We ran r²SCAN-L on CuNiAgTa (I-4m2) and found that its density of states N(E) averaged over approximately E_F ± 0.2 eV is 0.972 states/eV per atom and its mean carrier speed at the Fermi energy is 1.975 10⁵ m/s. When Ba4CuPdO6 (C2/m) is calculated with HSE, the formation enthalpy is -2.0 eV atom⁻¹. We ran HSE on AlHf4C2Te (P-6m2) and found that its calculated E_gap is 0.0 eV. We ran HSE on Cu2LuMg (Fm-3m) and found that its C44 is 24.34 GPa, its Hill-averaged Poisson ratio is 0.353, its v_L (polycrystal) is 3.672 km s⁻¹, its polycrystalline transverse sound velocity is 1.752 km s⁻¹ and its Debye temperature Θ_D from the average sound velocity is 224.1 K. When AlIn2Y2N5 (R-3m) (+1.5% shear strain between [0001] and [11-20]) is calculated with GGA-PBEsol, the static ε_r is 38. When InIrO4 (I41md) is calculated with HSE (remark: without LO-TO splitting), the top zone-centre optical mode is 781 cm^-1. When CoB (Cmcm) is calculated with GGA-PBEsol, the λ is 0.187 and the mean free path of electrons at 300 K is 12.32 nm. We ran GGA-PBEsol on wurtzite AlAs (P63mc) (-1.2% uniaxial strain along [0001]) and found that its minimum optical phonon frequency ω_min at the Γ point (imaginary modes negative) is 64.91 cm^-1, its average κ_L at 300 K is 57.99 W m-1 K-1, its κ_L (⊥ c, 300 K) is 58.43 W m-1 K-1, its c-axis lattice thermal conductivity at 300 K is 57.12 W m-1 K-1 and its average lattice thermal conductivity of the isotopically pure crystal at 300 K is 57.99 W m-1 K-1. In experiments on unstrained AlAs (sphalerite, F-43m), the thermal conductivity is 84 W/(m K) (300 K). We ran HSE on SnMgO3 (Cmcm) and found that its calculated E_gap is 3.8 eV. Experimentally, SnMgO3 (phase not stated) has an optical gap of 3.38 eV (film, direct allowed, spray-deposited from 1:1 Mg:Sn solution, annealed at 500 C, Tauc plot). We ran GGA-PBEsol on PbVO2 (R-3m) (+2% uniaxial strain along [1-100]) and found that its calculated E_gap is 0.0 eV. When Lu2Si2O7 (C2/m) (at 16 GPa) is calculated with r²SCAN (remark: without LO-TO splitting), the top zone-centre optical mode is 1153 cm^-1. We ran MS-PBEl on Al3GaN3As (Pm) (+1.6% uniaxial strain along [100], other dimensions held) and found that its density of states N(E) averaged over approximately E_F ± 0.2 eV is 0.068 states/eV per atom, its energy relative to the unstrained structure is 2.974 meV per atom and its stress along the uniaxial loading direction (positive for tension) is 4.391 GPa. We ran GGA-PBEsol on RbK3Zn2As2H2 (Pm) (-3.6% uniaxial strain along [001]) (remark: without LO-TO splitting) and found that its top zone-centre optical mode is 1288 cm^-1. We ran r²SCAN on AuK3CsCl3 (Pm-3m) (-3% biaxial strain in the (111) plane) and found that its energy relative to the unstrained structure is 4.127 meV per atom and its mean in-plane stress σ_∥ (positive = tensile) is -0.619 GPa. We ran PET-OMat-S (machine-learned potential) on LaGaSe2 (Pmn21) (remark: without LO-TO splitting) and found that its top zone-centre optical mode is 214 cm^-1. We ran GGA-PBEsol on Sn2Pd2CuAg3 (Amm2) and found that its room-temperature resistivity is 15 μΩ·cm. We ran GGA-PBEsol on Zn3Ni2Nb (P4/mmm) (remark: without LO-TO splitting) and found that its top zone-centre optical mode is 253 cm^-1. When MoN2 (P63/mmc) is calculated with r²SCAN+rVV10, the calculated minimum direct band gap is 1.340 eV. We ran MACE-MPA-0 (machine-learned potential) on VTiGe (I4/mmm) (+1% uniaxial strain along [100]) and found that its energy relative to the unstrained structure is 0.529 meV per atom and its stress along the uniaxial loading direction (positive for tension) is 1.108 GPa. When Pt3NiCo2Sc6 (I4mm) is calculated with PBEsol+DMFT, the largest lasting magnetic moment of any d shell in the paramagnetic regime is 0.389 μB, the maximum equal-time d-shell moment is 1.456 μB and the m*/m_band is 1.348. When B2 RuV (Pm-3m) is calculated with GGA-PBEsol, the formation enthalpy is -0.2 eV atom⁻¹. When Mg2Sn2Se3Te (Cm) (-2% biaxial strain in the (100) plane) is calculated with PET-OMat-S (machine-learned potential), the volume is 26 Å3/atom. When Al6IrLa (P4/mmm) is calculated with PET-OMAD-S (machine-learned potential) (remark: without LO-TO splitting), the top zone-centre optical mode is 405 cm^-1. When WO2 (Fm-3m) is calculated with SevenNet-l3i5 (machine-learned potential), the frequency of the highest optical mode at Γ in the computed cell is 563.6 cm^-1. We ran DFT-LDA on Ga2CaSe2Te2 (C2) and found that its formation enthalpy is -0.8 eV atom⁻¹. When CuSrBaO2Se (I4/mmm) (+1% biaxial strain in the (001) plane) is calculated with MS0, the density of states N(E) averaged over approximately E_F ± 0.4 eV is 0.303 states/eV per atom. When MgGeN2 (I-42d) is calculated with MS1, the directional harmonic mean hole mass ⟨1/m_h*⟩⁻¹ is 0.591 m_0. When NbOIBr (P1) is calculated with r²SCAN+D3(BJ), the formation enthalpy is -1.8 eV atom⁻¹. When GaRbH4 (F-43m) (+0.5% biaxial strain in the (111) plane) is calculated with r²SCAN, the unit-cell edge length a is 7.565 Å, the D_calc is 2.443 g cm⁻³, the mean nearest-neighbor separation is 1.841 Å, the shortest bond length from Rb to its first coordination sphere is 3.139 Å, the maximum first-shell Rb–neighbour separation r_max is 3.153 Å and the strain component in the direction normal to (111) is -0.389 %. We ran r²SCAN on InBPSb (R3m) and found that its volume is 22 Å3/atom. We ran GGA-PBEsol on ScY2MgC (P4/mmm) (remark: without LO-TO splitting) and found that its top zone-centre optical mode is 386 cm^-1. We ran MS-PBEl on CuAgTi2 (P4mm) and found that its volume is 16 Å3/atom.